Simulation summary

PBEsol on HSE06 geometries gives the Zr_Hf–Sr_Hf center in monoclinic HfO₂ [P2₁/c, No. 14] (charge -1, spin 1/2, about C1 symmetry, nucleus: O with 1 O at 2.09 Å and 4 Hf at 2.18 to 2.42 Å, 2.09 Å from the atom with the most spin) an isotropic ¹⁷O hyperfine coupling a of -59.9 MHz, an axial ¹⁷O hyperfine coupling b (A∥ = a + 2b) of -59.9 MHz, a quadrupole coupling eQVzz/h of ¹⁷O of -5.57 MHz and a net spin on the atom (in its Voronoi cell) of 0.380 electrons.

r2SCAN on HSE06 geometries gives Al on Zr's site next to N on O's site in monoclinic ZrO2 [P21/c] (charge +3, spin 1/2, on the O site with 3 Zr at a mean 2.09 Å, about C1 symmetry, nucleus: O with 1 N at 1.35 Å and 2 Zr at 2.19 to 2.31 Å, 1.35 Å from the atom with the most spin) (remark: in a test radical the isotropic part was over 25% off the all-electron value) an isotropic ¹⁷O hyperfine coupling a of -18.3 MHz and an axial ¹⁷O hyperfine coupling b (A∥ = a + 2b) of -21.3 MHz.